Calculated properties

substitutional Mg at the Ti site 3.1 Å below the Si/Ti-terminated TiSi(210) surface, b < c < a setting
functional: rev-vdW-DF2
height of the magnesium atom over the uppermost atoms of the pristine surface: -3.03 Å
off-centre displacement of the magnesium atom: 0.12 Å
nearest Mg–Si separation: 2.61 Å
nearest Mg–Ti separation: 2.98 Å
Bader net atomic charge Q(Mg): 1.52 e
largest host-lattice atomic displacement u_max: 0.17 Å

elementary step SiH3N(CH3)2* → SiH2N(CH3)2* + H* on NiSi(111) (Ni/Si termination) precovered with 1.9 cyclopentadienyl (Cp) per nm², A = 1.54 nm²
functional: rev-vdW-DF2
remark: the saddle has no imaginary mode on a rigid slab; the saddle is mainly another motion than the bond's breaking
dTS(Si-H), breaking bond: 1.51 Å
total net Bader charge of the adsorbed species in the TS geometry: -0.07 e
zero-point vibrational energy correction to the forward reaction barrier: -0.03 eV

the reaction Pt(CH3)2(cod)* + O* → Pt(CH2)(CH3)(cod)* + OH* on Pt(111), cod: 1,5-cyclooctadiene
functional: harmonic transition-state theory on RPBE//rev-vdW-DF2
remark: an adsorbate's ring lies on the surface, and has nearly left its metal; a lower path, on which other bonds change too, may exist; a much lower path may exist
log10 of the reverse reaction rate per site in s⁻¹ at unit coverages and 300 °C: 2.7

bixbyite In2O3(111) fluorinated to 10.1 F nm⁻², etch step *InF3 + *O + HF(g) + H2O(g) → *InF3-F + *O-H + H2O(g) (HF splitting its H-F bond over InF3 and O, with H2O as the proton's relay), at a site with one In that starts bonded to O at 2.09, O at 2.17, O at 2.29, F at 2.11, F at 2.16 and F at 2.24 Å, 1.78 nm² cell
functional: r2SCAN+rVV10
remark: a surface atom is also pulled from its site; one edge is a state of the slab's back; the surface has many forms, and lower ones may exist
vacuum-referenced energy of the slab's highest occupied state after reaction and desorption of any volatile product: -7.59 eV
lowest unoccupied orbital energy ε_LUMO of the slab relative to E_vac (post-step, any volatile product removed): -6.04 eV

Cl on O's site in amorphous InGaZnO4 of low density (5.53 g/cm³), charge +1, as a chloride ion, with Cl bonded to Ga at 2.33 Å, In at 2.60 Å
functional: r²SCAN
remark: a learned potential made the glass
highest harmonic vibrational frequency of the defect atoms (host fixed): 247 1/cm
Bader charge of that Cl: -0.64 e

bilayer of GaSe-type GaInS2 (S-Ga-In-S from the bottom) on PtSe2 sliding from AbC AbbA to AbC BccB stacking, sites labeled bottom to top, uppercase for anions and lowercase for cations, strained to the same lattice parameter
functional: HSE06-D3(BJ) on r2SCAN+rVV10 geometries
remark: not checked against measurements
change in the electrostatic potential step (top vacuum minus bottom vacuum): -78.8 mV
switchable 2D polarization (half the absolute change in out-of-plane dipole moment per unit area): 0.349 pC/m

ZB GaAs, (Zn_Ga + Si_Ga) complex, charge 0, Cs symmetry, atom: the defect's Si, with 4 As as neighbours
functional: r²SCAN
Einstein wavenumber ν̃_E in the stiffest direction with the remaining atoms held fixed: 351 1/cm
single-atom vibrational frequency along the axis of intermediate stiffness with all other atoms frozen: 340 1/cm
ν̃_E (softest axis, all other atoms fixed): 337 1/cm

hydroxylated α-Al2O3(0001) with a bridging OH density of 15.3 nm⁻², band of the O-H stretch of hydrogen-bonded OH bonded to two Al (2 modes per cell) at the reacting site before the step O-H* + RuCp2 → O-Ru(C5H5)* + CpH, simulation cell of 1.4 nm²
functional: r2SCAN+rVV10
remark: not checked against measurements
IR band intensity per simulation cell (electric field along the surface normal): 0.5 km/mol

V_O near the interface of amorphous SiO2 deposited on monolayer MoS2, z = 5.5 Å into a-SiO2 (z = 0 at interface 2), bonding neighbors: 2 Si
functional: HISS
remark: one site in one model; one charge is only metastable; not converged with the cell's size; the same calculation in HSE06 missed its lab check
(+2/0) charge transition level above the VBM of monolayer MoS2: -0.77 eV

gaseous WFCl4, name: tetrachlorofluorotungsten
functional: binary-encounter-Bethe (BEB) theory on G0W0 levels//ωB97X-D3(BJ)
remark: not checked against measurements
total EI cross section (70 eV): 19.0 Å²
total EI cross section (100 eV): 18.5 Å²
total EI cross section (200 eV): 14.6 Å²
total EI cross section (500 eV): 8.58 Å²
total EI cross section (1000 eV): 5.20 Å²

4H-SiC(0001) fully terminated by H on the top-layer Si atoms, one per atom, reaction Si-H* + ZnEt2 → Si-ZnEt* + C2H6 (ligand exchange on a hydrogen-ended surface), simulation cell of area 0.98 nm²
functional: r2SCAN+rVV10
remark: on the hexagonally stacked one of this polytype's two terraces
E_HOMO − E_vac of the slab after the reaction step with any gaseous product removed: -5.80 eV
lowest unoccupied orbital energy of the slab on the vacuum scale after the step, once any gaseous product has left: -3.21 eV
post-step minus pre-step surface dipole moment per cell (outward positive, any released gas excluded): 0.04 e Å

F-terminated m-HfO2(-111) (18.3 F nm⁻²), reaction Hf(NH3)* + NH3(g) → Hf(NH3)2* at a top Hf atom (originally bonded to 6 F; already out on the surface, 6.3 Å from its lattice site), rebuilt surface structure, A_cell = 1.31 nm²
functional: r2SCAN+rVV10
remark: not checked against measurements; the surface has many rebuilt forms, and lower ones may exist; the surface is metastable, as it has a lower form
reaction energy for uptake of the ligand: -1.55 eV

single Ti adatom on uncoated InP(110)
functional: transition-state theory on HSE06//r2SCAN+rVV10 with r2SCAN+rVV10's prefactor
remark: the same calculation in r2SCAN+rVV10 missed its lab check on barriers; the adatom is metastable, as it's lower once it enters or rearranges the surface; it lies within the top layers, so is no ordinary adatom; assumes that the spin changes freely along the path
adatom hop rate per path along the easy diffusion direction at 25 °C: 14000 s⁻¹
adatom hop rate per path along the easy diffusion direction at 100 °C: 840000 s⁻¹
adatom hop rate per path along the easy diffusion direction at 250 °C: 9e+07 s⁻¹
adatom hop rate per path along the easy diffusion direction at 400 °C: 1.2e+09 s⁻¹

amorphous phase of In-Ga-Zn-O with 1:2:1 cation stoichiometry, In atom (bonded to 6 O at 2.10 to 2.39 Å), pristine structure from quench run 8
functional: HSE06 on r2SCAN geometries
remark: such values missed their lab check, which had only other elements; a learned potential made the glass
¹¹⁵In nuclear quadrupole coupling constant (C_Q): -121 MHz

short-circuited metal-ferroelectric-metal capacitor with (001)-oriented Pca21 HfO2 and RuAl(110) electrodes, 8 cation planes thick, CsCl-type RuAl strained to fit the film, abrupt single-domain model, polarization counted from cubic fluorite, polarized from bottom to top, with one O moved from the film's outermost layer into the electrode at the bottom interface, one per 79 Å², neutral cell
functional: r2SCAN+rVV10
remark: this method missed its lab check
net energy of relocating that O atom into the electrode: 2.23 eV

m-HfO2, (W_Hf + Sn_Hf) complex, charge 0, spin 1, about C1 symmetry, nucleus: Hf with 7 O at 2.05 to 2.24 Å, 3.56 Å from the atom with the most spin, mean of 2 alike
functional: HSE06
remark: hardly checked against measurements for such a metal; the isotropic part lacks core polarization
¹⁷⁷Hf Fermi contact hyperfine interaction: 4.87 MHz
dipolar ¹⁷⁷Hf hyperfine coupling constant T (A∥ = a_iso + 2T): 0.23 MHz